First-principles data

* Al7P2As5 (space group Imm2), silicon substituting for arsenic (Si_As) (site 3 of 3), substituted fraction x = 1/10: DFT-r2SCAN unit cell dimension a 3.946 Å, lattice constant b 27.94 Å, unit-cell edge length c 5.648 Å, average bond length at the dopant site (4 nearest neighbors) 2.448 Å, volume change per atom 0.237 %
* pyrite-type GeN2, oxygen substituting for germanium (O_Ge), substituted fraction x = 1/16: DFT-r2SCAN unit cell dimension a 4.682 Å, average bond length at the dopant site (6 nearest neighbors) 2.092 Å, volume change per atom 0.253 %
* ordered HfSe1.8Te0.2 (space group P3m1), bromine substituting for selenium (Br_Se) (site 1 of 9), substituted fraction x = 1/27: r2SCAN+D3(BJ) unit cell dimension a 3.765 Å, unit-cell edge length c 31.43 Å, average bond length at the dopant site (3 nearest neighbors) 2.829 Å, volume change per atom -0.082 %
* K2Sb2SeTe3 (space group P1): DFT-r2SCAN unit cell dimension a 6.795 Å, lattice constant b 7.016 Å, unit-cell edge length c 7.680 Å